Simulation summary

According to HSE06, a P vacancy near the HfO2/In-terminated InP(001) interface (2.0 Å into the InP from interface 2, the lower cation-terminated (001) face of InP against HfO2, at a site bonded to 4 In) (remark: one site in one model; one charge is only metastable; the defect moves or rebonds away from this site; not converged with the cell's size; this method missed its lab check) has a defect transition level (-2/-3) above E_V of InP of 1.57 eV, an E_C − E_t (-2/-3, InP) of -0.25 eV, a (-2/-3) charge transition level above the VBM of amorphous HfO2 of 3.11 eV and an energy from the -2/-3 transition level up to the amorphous HfO2 CBM of 2.45 eV.

According to HISS, an O vacancy near the interface of Al2O3 on In-terminated InP(001) (0.1 Å into the amorphous Al2O3 from interface 1, the upper cation-terminated (001) face of InP against Al2O3, at a site bonded to 1 Al + 2 In) (remark: one site in one model; a metastable level in HSE06; includes a wider rearrangement of the stack; not converged with the cell's size; a lower structure may be missing; the same calculation in HSE06 missed its lab check) has a defect transition level (+2/+1) above E_V of InP of 0.77 eV.